transition-state theory on ωB97M-V//r²SCAN+rVV10 run on amorphous Al2O3 with 7.2 OH per nm², reaction O-[C3H9Si]* + MoO2Cl2 → O-MoOCl2(O[C3H9Si])* at a full inhibitor layer of chlorotrimethylsilane (bound by SiMe3Cl + H* → SiC3H9* + HCl; 2.7 per nm²), 1.11 nm² cell, gas at 10 Pa (remark: not checked against measurements; one patch of a glass that a learned potential made; the product can fall back, so it assumes a further step that takes 1 s; the slab has a lower form; with estimated vibrations) finished: common logarithm of the net per-site reaction rate in s⁻¹ at 250 °C, competition from other reactions ignored = -10.0, common logarithm of the net per-site reaction rate in s⁻¹ at 400 °C, competition from other reactions ignored = -10.8, common logarithm of the net per-site reaction rate in s⁻¹ at 550 °C, competition from other reactions ignored = -11.5
transition-state theory on r²SCAN+rVV10 run on amorphous Si3N4 with 4.3 NH2 and 4.3 NH per nm², reaction Si(nBu)(OH)3 → C4H11O3Si* + H* (by O-H scission, opening one of the surface's Si-N bonds; Si(nBu)(OH)3 = butyltrihydroxysilane), 1.16 nm² cell, gas at 10 Pa (remark: this method missed its lab check on sticking probabilities; crowded by its periodic images; its edge-sharing tetrahedra may be unusually reactive; one patch of a glass that a learned potential made; the product can fall back, so it assumes a further step that takes 1 s; the slab has a lower form) finished: common logarithm of the net per-site reaction rate in s⁻¹ at 150 °C, competition from other reactions ignored = -0.3, common logarithm of the net per-site reaction rate in s⁻¹ at 250 °C, competition from other reactions ignored = -0.6, common logarithm of the net per-site reaction rate in s⁻¹ at 350 °C, competition from other reactions ignored = -1.4, common logarithm of the net per-site reaction rate in s⁻¹ at 450 °C, competition from other reactions ignored = -3.3
transition-state theory on optB88-vdW//r²SCAN+rVV10 run on bare C54-TiSi2(001), reaction C4H10O3P* → C4H9* + HO3P* at a full inhibitor layer of butylphosphonic acid (bound by BuPO3H2 → PC4H10O3* + H*; 3.8 per nm²), 1.57 nm² cell (remark: r2SCAN+rVV10 missed its lab check on layers' densities and losses; faster ways of decomposing weren't searched; the product can fall back, so it assumes a further step that takes 1 s; the products may lie far above their lowest places; the slab has a lower form; with estimated vibrations) finished: common logarithm of the net per-site reaction rate in s⁻¹ at 150 °C, competition from other reactions ignored = -24.5, common logarithm of the net per-site reaction rate in s⁻¹ at 250 °C, competition from other reactions ignored = -19.8, common logarithm of the net per-site reaction rate in s⁻¹ at 350 °C, competition from other reactions ignored = -16.6, common logarithm of the net per-site reaction rate in s⁻¹ at 450 °C, competition from other reactions ignored = -14.3
transition-state theory on rev-vdW-DF2//r²SCAN+rVV10 run on clean ruthenium (0001) surface, reaction Ru(EtCp)(dmpd) → C14H19Ru* + H* (by C-H scission; Ru(EtCp)(dmpd) = (2,4-dimethylpentadienyl)(ethylcyclopentadienyl)ruthenium) at a full inhibitor layer of pyridine (bound by pyridine → pyridine*; 2.5 per nm²), 10 Pa gas pressure, 1.57 nm² cell (remark: not checked against measurements; assumes that the H is carried off; with estimated vibrations) finished: common logarithm of the net per-site reaction rate in s⁻¹ at 150 °C, competition from other reactions ignored = -14.2, common logarithm of the net per-site reaction rate in s⁻¹ at 250 °C, competition from other reactions ignored = -11.7, common logarithm of the net per-site reaction rate in s⁻¹ at 350 °C, competition from other reactions ignored = -10.0